DFT results

When MgPd2Ga8 intermetallic in C2/m is calculated with r2SCAN meta-GGA, the principal EFG component Vzz at the Mg site is -2.92 ×10²¹ V/m², the Mg quadrupolar asymmetry parameter ηQ is 0.25, the absolute value of eQV_zz/h at the magnesium nucleus is 14.1 MHz, the position of the highest-frequency peak in the magnesium NQR spectrum is 4.17 MHz, the principal EFG component Vzz at the Pd site is 1.35 ×10²¹ V/m² and the Pd quadrupolar asymmetry parameter ηQ is 0.36.
When the tantalum iron ruthenium arsenide Ta2FeRuAs2 in Pm is calculated with r²SCAN shifted to the HSE06 gap, the calculated absorption onset relative to the band gap is 0.90 eV, the threshold energy for direct absorption of 10 per micrometer is 2.55 eV, the direct absorption coefficient at 589 nm is 0.51 per μm and the photovoltaic efficiency limit of a 0.5 μm film from direct optical transitions is 12.3 %.